Calculated properties

zinc-blende GaAs (space group F-43m), S on As's site next to a vacancy of Ga, charge 0, spin 1, about Cs symmetry, nucleus: As with 3 Ga at 2.44 to 2.47 Å, 3.61 Å from the atom with the most spin / r²SCAN on HSE06 geometries (remark: the ground state is unsure; the isotropic part lacks core polarization; in a test radical the isotropic part was over 25% off the all-electron value) / isotropic part of the ⁷⁵As hyperfine interaction: 234 MHz / ⁷⁵As anisotropic hyperfine constant b (A∥ = a + 2b): 39.4 MHz